{"compound": "initially bare Al(111), then modified (added H: 7.3 per nm²)", "system": "recoil ejection of AlH from the surface, kick along the outward normal to the group AlH as a whole, which has 2 Al-Al and 3 Al-H bonds to the surface and whose Al lies 1.58 Å below the highest atom, 0.83 nm² cell at 0 K", "method": "RPBE on r2SCAN geometries", "remark": "the same calculation in r2SCAN missed its lab check on differences between elements' cohesive energies", "unrelaxed binding energy of AlH (cost of removal as a neutral unit, all atoms fixed) [eV]": 4.09}
{"compound": "rearranged form of amorphous InGaZnO4 with OH, then modified (added HF: 0.9 per nm²)", "system": "recoil ejection of GaF from the surface, kick along the outward normal to the group GaF as a whole, which has 4 Ga-O bonds to the surface and whose Ga lies 1.70 Å below the highest atom, 1.16 nm² cell at 0 K", "method": "RPBE on r2SCAN geometries", "remark": "not checked against measurements; a learned potential made the glass", "unrelaxed binding energy of GaF (cost of removal as a neutral unit, all atoms fixed) [eV]": 6.65}
{"compound": "Si(111) with singly terminated top-layer atoms (0.9 per nm² carrying F instead of Cl, any others keeping Cl)", "system": "recoil ejection of SiF from the surface, kick along the outward normal to the group SiF as a whole, which has 3 Si-Si bonds to the surface and whose Si lies 2.07 Å below the highest atom, 1.15 nm² cell at 0 K", "method": "RPBE on r2SCAN geometries", "remark": "the same calculation in r2SCAN missed its lab check on differences between elements' cohesive energies", "unrelaxed binding energy of SiF (cost of removal as a neutral unit, all atoms fixed) [eV]": 5.24}
{"compound": "initially clean Ge(100)-p(2×2) (asymmetric dimers) with 3.1 F/nm² added", "system": "recoil ejection of F from the surface, kick along the outward normal to the F atom, which has 1 F-Ge bond to the surface and is outermost, 1.28 nm² cell at 0 K", "method": "HSE06 on r2SCAN geometries", "remark": "the same calculation in r2SCAN missed its lab check on differences between elements' cohesive energies", "E_removal (neutral F to infinite separation, unrelaxed) [eV]": 4.61}
{"compound": "rearranged form of hydroxylated hexagonal La2O3(0001), with OH", "system": "recoil ejection of OH from the surface, kick along the outward normal to the group OH as a whole, which has 2 O-La bonds to the surface and whose O lies 0.76 Å below the highest atom, 1.20 nm² cell at 0 K", "method": "RPBE on r2SCAN geometries", "remark": "not checked against measurements", "unrelaxed binding energy of OH (cost of removal as a neutral unit, all atoms fixed) [eV]": 5.10}
{"compound": "GaN(10-10), with one OH on each top Ga and one H on each top N", "system": "recoil ejection of NH from the surface, kick along the outward normal to the group NH as a whole, which has 3 N-Ga bonds to the surface and whose N lies 2.22 Å below the highest atom, 0.99 nm² cell at 0 K", "method": "RPBE on r2SCAN geometries", "remark": "not checked against measurements", "unrelaxed binding energy of NH (cost of removal as a neutral unit, all atoms fixed) [eV]": 5.74}
{"compound": "β-Si3N4(10-10), initially bare, with 2 N replaced by 3 O at 6.0 per nm²", "system": "recoil ejection of Si from the surface, kick along the outward normal to the Si atom, which has 4 Si-O bonds to the surface and lies 2.42 Å below the highest atom, 1.32 nm² cell at 0 K", "method": "RPBE on r2SCAN geometries", "remark": "not checked against measurements", "E_removal (neutral Si to infinite separation, unrelaxed) [eV]": 18.86}
{"compound": "amorphous HfO2 with 6.7 OH per nm²", "system": "recoil ejection of OH from the surface, kick along the outward normal to the group OH as a whole, which has 2 O-Hf bonds to the surface and whose O lies 1.41 Å below the highest atom, 1.19 nm² cell at 0 K", "method": "RPBE on r2SCAN geometries", "remark": "not checked against measurements; a learned potential made the glass", "unrelaxed binding energy of OH (cost of removal as a neutral unit, all atoms fixed) [eV]": 5.86}
{"compound": "fluorinated α-Al2O3(0001), with 15.3 bridging F per nm², then modified (O replaced by 2 F: 2.9 per nm²)", "system": "recoil ejection of AlF from the surface, kick along the outward normal to the group AlF as a whole, which has 5 Al-F bonds to the surface and whose Al lies 1.35 Å below the highest atom, 1.37 nm² cell at 0 K", "method": "RPBE on r2SCAN geometries", "remark": "not checked against measurements", "unrelaxed binding energy of AlF (cost of removal as a neutral unit, all atoms fixed) [eV]": 11.79}
{"compound": "(111)-oriented copper with 9.1 × 10¹⁴ sulfur atoms/cm² added to its bare surface", "system": "recoil ejection of S from the surface, kick along the outward normal to the S atom, which has 3 S-Cu bonds to the surface and is outermost, 0.66 nm² cell at 0 K", "method": "PBEsol on r2SCAN geometries", "remark": "the same calculation in r2SCAN missed its lab check on differences between elements' cohesive energies", "E_removal (neutral S to infinite separation, unrelaxed) [eV]": 6.44}
{"compound": "Si0.5Ge0.5(100) (2×1), H-capped on every dimer atom, with 0.8 nm⁻² of the H exchanged for Cl", "system": "recoil ejection of Cl from the surface, kick along the outward normal to the Cl atom, which has 1 Cl-Si bond to the surface and is outermost, 1.22 nm² cell at 0 K", "method": "r2SCAN+rVV10 on r2SCAN geometries", "remark": "not checked against measurements", "E_removal (neutral Cl to infinite separation, unrelaxed) [eV]": 4.25}